First-principles data

With r2SCAN+rVV10, we obtain for BaRuSi (space group P4/nmm) a net magnetization of 0.00 μB per atom. Calculations on RuB3 (space group P-6m2) with r2SCAN meta-GGA yield a net magnetization of 0.00 μB per atom. Calculations on Nb3Mo3Ir2 (space group R32) with r2SCAN meta-GGA yield a net magnetization of 0.00 μB per atom. Calculations on YTe2 (space group P4/nmm) with r2SCAN meta-GGA yield a net magnetization of 0.00 μB per atom. Calculations on NaCaScO3 (space group C2/m) with r2SCAN meta-GGA yield a net magnetization of 0.00 μB per atom. Calculations on LuCuSn (space group P63/mmc) with r2SCAN meta-GGA yield a net magnetization of 0.00 μB per atom. Calculations on SrLuO(PO4) (space group C2/c) with r2SCAN+rVV10 yield a net magnetization of 0.00 μB per atom. Calculations on NaIn2Sb (space group P212121) with r2SCAN meta-GGA yield a net magnetization of 0.00 μB per atom. With r2SCAN+rVV10, we obtain for PbCuF4 (space group P4/mbm) a net magnetization of 0.00 μB per atom. Calculations on K4Au3 (space group I-43d) with DFT (PBE) yield a net magnetization of 0.00 μB per atom. With HSE06 hybrid DFT, we obtain for NaZrAsSe (space group R3m) a net magnetization of 0.00 μB per atom. With DFT (PBE), we obtain for CdCr2O5 (space group C2/c) a net magnetization of 0.50 μB per atom. Calculations on TlFeMoF6 (space group I-4m2) with r2SCAN+U yield a net magnetization of 0.00 μB per atom. With r2SCAN+rVV10, we obtain for LiBaBr3 (space group R-3c) a net magnetization of 0.00 μB per atom. Calculations on Mo2C (dimolybdenum carbide) (space group Pnnm) with DFT (PBE) yield a net magnetization of 0.00 μB per atom. Calculations on Pt2BeI (space group P4/nmm) with r2SCAN+rVV10 yield a net magnetization of 0.00 μB per atom. With r2SCAN+U, we obtain for FeSi2O5(OH) (space group P-1) a net magnetization of 0.00 μB per atom. With DFT (PBE), we obtain for Ba2S3 (space group Immm) a net magnetization of 0.00 μB per atom. Calculations on ScNi2P (space group Pnma) with DFT (PBE) yield a net magnetization of 0.00 μB per atom. Calculations on Ca2Hf3O8 (space group R-3m) with HSE06 hybrid DFT yield a net magnetization of 0.00 μB per atom. Calculations on KCu2F5 (space group Pmc21) with r2SCAN meta-GGA yield a net magnetization of 0.00 μB per atom. With r2SCAN meta-GGA, we obtain for Cu2GeSe3 (copper germanium selenide) (space group I-4m2) a net magnetization of 0.00 μB per atom. With r2SCAN meta-GGA, we obtain for Ag4Zr2Si3O12 (space group R-3c) a net magnetization of 0.00 μB per atom. With r2SCAN+D4, we obtain for S3O4Cl6 (space group C2) a net magnetization of 0.00 μB per atom.